Calculated properties

formula & symmetry & system & method & remark & result \\
\hline
Sr$_{4}$PSe$_{2}$ & Cmcm & Te incorporated on the P sublattice (TeP), 1 in every 6 substituted & DFT (PBEsol) & - & near-Fermi-level density of states (DOS, window half-width ≈ 0.4 eV) 0.497 states/eV per atom \\
TaPt$_{2}$ & Immm & - & r2SCAN+SOC & - & near-Fermi-level density of states (DOS, window half-width ≈ 0.4 eV) 0.505 states/eV per atom \\
Y$_{4}$O & Pm$\bar{3}$m & neutral O-site vacancy (VO), supercell size: 35 atoms & HSE06 hybrid DFT & - & near-Fermi-level density of states (DOS, window half-width ≈ 0.4 eV) 0.989 states/eV per atom \\
Si$_{7}$C & Cm & B incorporated on the C sublattice (BC) (site 2 of 2), 1 in every 4 substituted & GFN1-xTB (tight binding) & - & near-Fermi-level density of states (DOS, window half-width ≈ 0.4 eV) 0.162 states/eV per atom \\
MgScZr2C & P4/mmm & Mn substituting for Mg, 1 in 8 & DFT (PBEsol) & - & near-Fermi-level density of states (DOS, window half-width ≈ 0.4 eV) 0.774 states/eV per atom; spin polarization around the Fermi energy -3.74 %; total magnetization of the cell 3.645 Bohr magnetons; maximum spin magnetic moment on a single atom 3.823 Bohr magnetons \\
BaLaPd2Sb2 & P-3m1 & - & HSE06 hybrid DFT & doubtful & near-Fermi-level density of states (DOS, window half-width ≈ 0.4 eV) 0.292 states/eV per atom \\
Ta$_{2}$W$_{2}$Mo$_{3}$P$_{7}$ & P3m1 & - & optB86b-vdW & doubtful & near-Fermi-level density of states (DOS, window half-width ≈ 0.4 eV) 0.369 states/eV per atom \\
B1 HfN & - & - & LDA (VWN) & - & near-Fermi-level density of states (DOS, window half-width ≈ 0.4 eV) 0.306 states/eV per atom \\
Hf6NO & P-31c & - & HSE06 hybrid DFT & - & near-Fermi-level density of states (DOS, window half-width ≈ 0.4 eV) 0.369 states/eV per atom \\
Nb$_{2}$Sn$_{4}$S$_{6}$Se$_{5}$Cl & P3m1 & well-separated dopants & r2SCAN+D3(BJ) & doubtful: the average over energy may be far from the value at the Fermi level itself, and can even change the other way & near-Fermi-level density of states (DOS, window half-width ≈ 0.4 eV) 0.151 states/eV per atom \\
Sr$_{2}$Cu$_{2}$Zn & C2/m & Au incorporated on the Cu sublattice (AuCu), 1 in every 14 substituted & DFT (PBEsol) & - & near-Fermi-level density of states (DOS, window half-width ≈ 0.4 eV) 0.548 states/eV per atom \\
In$_{2}$Sb$_{2}$Se$_{3}$Te$_{3}$ & P1 & S incorporated on the Te sublattice (STe) (site 3 of 3), 1 in every 9 substituted & r2SCAN meta-GGA & doubtful: the cells may differ in a second way, such as a distortion that only some of them made, so their differences needn't come from the stated change & near-Fermi-level density of states (DOS, window half-width ≈ 0.4 eV) 0.124 states/eV per atom \\